Simulation summary

Q: What does PBEsol at r²SCAN's lattice give for H_i-H_i in cadmium telluride (CdTe) (charge 0, D2d symmetry, local vibrational mode: the 3rd highest of 5, mainly a rattling of the whole H2 molecule)?
A: The ω_harm (64-site cell, 1 k-point) is 404 cm-1.

Task: estimate the PBEsol ΔSCF on r²SCAN+rVV10 geometries result for a surface Ga atom (bonded to 3 N, and to Cl of the adsorbate; 0.1 Å below the adsorbate-free surface's top heavy atom; Ga-N 1.88 to 1.97 Å, Ga-adsorbate Cl 2.52 Å) beside intact adsorbed Si2Cl6 on clean GaN(10-10) surface (surface concentration Γ = 1.01 nm⁻²) (remark: its lab check passed, but had no case like this; partly dissociated, with a bond stretched by over 18%; its calibration, in a metal, may not carry over; at best metastable, as a reacted form is lower).
Answer: Ga 2p3/2 BE (vs. E_vac of the adsorbate-free surface, one-point calibration to experiment) 1122.80 eV

Q: What does ωB97M-V/C-PCM//B3LYP-D4 give for Ge–O bond cleavage in Ge(OH)3-OH via acid hydrolysis with H3O⁺ in water (3 extra explicit H2O, [etchant] = 1 M, associative pathway) (remark: this method missed its lab check; probably too high, as the hydronium must stay beside the bond)?
A: The ΔG‡ at 25 °C (maximum rise in G from the reactants or any prior minimum) is 46.6 kJ mol⁻¹ and the log10 of the Eyring rate constant per bond (s⁻¹) at 25 °C and 1 M etchant is 4.6.

Q: What does HSE06 on r²SCAN geometries give for a Ga atom (bonded to 4 O; 2.82 Å from the defect) at interstitial H (charge -1; as H on metal; nearest metals Zn at 1.7 Å, Ga at 1.8 Å, Zn at 2.6 Å, Ga at 2.7 Å and Zn at 2.7 Å) in gallium zinc oxide (amorphous, 1 Ga per 1 Zn) (remark: such values missed their lab check; a learned potential made the glass; usually not the lowest form at this charge)?
A: The NQCC C_Q for Ga-71 is -23.5 MHz.